cubic In$_{2}$O$_{3}$, copper substitutional on indium, charge +1, spin 3/2, on the In site with 6 O at a mean 2.18 Å, about C1 symmetry, nucleus: In with 5 O at 2.09 to 2.18 Å, 3.49 Å from the atom with the most spin by DD-PBE0 on HSE06 geometries (remark: the ground state is unsure) -> quadrupolar coupling constant C$_{Q}$ of ¹¹⁵In -143 MHz, Voronoi atomic spin population ρ -0.007 electrons